First-principles data

* spinel mercury chromium selenide: r2SCAN meta-GGA electron occupation of the 5d subshell per mercury atom 9.9, EF-referenced center of mass of the occupied Hg 5d partial DOS -7.04 eV, electron occupation of the 3d subshell per chromium atom 4.7, EF-referenced center of mass of the occupied Cr 3d partial DOS -2.28 eV, electron occupation of the 4p subshell per selenium atom 4.7, EF-referenced center of mass of the occupied Se 4p partial DOS -2.92 eV
* C₁₉H₁₂ClN₅O₂S (P1̄, triclinic): r2SCAN+rVV10 electron occupation of the 2p subshell per carbon atom 2.6, VBM-referenced center of mass of the occupied C 2p partial DOS -5.63 eV, electron occupation of the 1s subshell per hydrogen atom 0.7, VBM-referenced center of mass of the occupied H 1s partial DOS -6.58 eV, electron occupation of the 2p subshell per oxygen atom 4.2, VBM-referenced center of mass of the occupied O 2p partial DOS -5.60 eV
* W₃MnB₃ (Cmcm, orthorhombic): r2SCAN meta-GGA electron occupation of the 5d subshell per tungsten atom 4.9, EF-referenced center of mass of the occupied W 5d partial DOS -4.01 eV, electron occupation of the 3d subshell per manganese atom 5.8, EF-referenced center of mass of the occupied Mn 3d partial DOS -2.63 eV, electron occupation of the 2p subshell per boron atom 2.6, EF-referenced center of mass of the occupied B 2p partial DOS -5.46 eV
* cadmium selenide (CdSe) (P6₃/m, hexagonal): r2SCAN+rVV10 electron occupation of the 4d subshell per cadmium atom 10, VBM-referenced center of mass of the occupied Cd 4d partial DOS -7.81 eV, electron occupation of the 4p subshell per selenium atom 5.2, VBM-referenced center of mass of the occupied Se 4p partial DOS -1.80 eV
* Ba₂Cu₂Cd₂S₅ (C2/m, monoclinic): r2SCAN meta-GGA electron occupation of the 5p subshell per barium atom 6.0, VBM-referenced center of mass of the occupied Ba 5p partial DOS -13.11 eV, electron occupation of the 3d subshell per copper atom 9.8, VBM-referenced center of mass of the occupied Cu 3d partial DOS -1.85 eV, electron occupation of the 4d subshell per cadmium atom 10, VBM-referenced center of mass of the occupied Cd 4d partial DOS -8.76 eV
* LiZnRhF6 (P42nm): r2SCAN meta-GGA electron occupation of the 3d subshell per zinc atom 9.9, VBM-referenced center of mass of the occupied Zn 3d partial DOS -4.41 eV, electron occupation of the 4d subshell per rhodium atom 7.0, VBM-referenced center of mass of the occupied Rh 4d partial DOS -1.72 eV, electron occupation of the 2p subshell per fluorine atom 5.7, VBM-referenced center of mass of the occupied F 2p partial DOS -4.41 eV
* SrMg₂PtSi (I4mm, tetragonal): r2SCAN meta-GGA electron occupation of the 5d subshell per platinum atom 9.4, EF-referenced center of mass of the occupied Pt 5d partial DOS -3.14 eV, electron occupation of the 3p subshell per silicon atom 4.0, EF-referenced center of mass of the occupied Si 3p partial DOS -2.06 eV
* MgZn2-type KAu₂: r2SCAN meta-GGA electron occupation of the 3p subshell per potassium atom 6.0, EF-referenced center of mass of the occupied K 3p partial DOS -14.88 eV, electron occupation of the 5d subshell per gold atom 9.8, EF-referenced center of mass of the occupied Au 5d partial DOS -4.25 eV
* TcC₃O₃Cl (I4̄3m, cubic): r2SCAN+rVV10 electron occupation of the 4d subshell per technetium atom 6.0, VBM-referenced center of mass of the occupied Tc 4d partial DOS -1.74 eV, electron occupation of the 2p subshell per carbon atom 2.1, VBM-referenced center of mass of the occupied C 2p partial DOS -5.25 eV, electron occupation of the 2p subshell per oxygen atom 4.4, VBM-referenced center of mass of the occupied O 2p partial DOS -5.43 eV
* SrCe₅P₆ (C2/m, monoclinic): r2SCAN+rVV10 electron occupation of the 5d subshell per cerium atom 2.0, electron occupation of the 4f subshell per cerium atom 1.1, EF-referenced center of mass of the occupied Ce 4f partial DOS -0.39 eV, electron occupation of the 3p subshell per phosphorus atom 3.9, EF-referenced center of mass of the occupied P 3p partial DOS -1.95 eV
* Hf₂Co₄Ga₃ (C2/m, monoclinic): r2SCAN meta-GGA electron occupation of the 4p subshell per gallium atom 2.5, EF-referenced center of mass of the occupied Ga 4p partial DOS -3.64 eV
* Ba₂Ag₂SeSF₂ (P4mm, tetragonal): r2SCAN meta-GGA electron occupation of the 3p subshell per sulfur atom 5.2, VBM-referenced center of mass of the occupied S 3p partial DOS -2.28 eV, electron occupation of the 2p subshell per fluorine atom 5.7, VBM-referenced center of mass of the occupied F 2p partial DOS -4.83 eV